LAK on r2SCAN geometries run on a-InGaZnO4 (low density, 5.24 g/cc), In atom (bonded to 4 O and 1 H; to 4 O without the defect; 1.92 Å from the defect) at interstitial H (charge -1; as H on metal; nearest metals In at 1.8 Å, In at 1.9 Å, Zn at 2.6 Å, Ga at 2.8 Å and In at 3.4 Å) (remark: such values missed their lab check, which had only other elements; a learned potential made the glass; usually not the lowest form at this charge; includes a lasting rearrangement of the glass) finished: quadrupole coupling C_Q of ¹¹⁵In = 205 MHz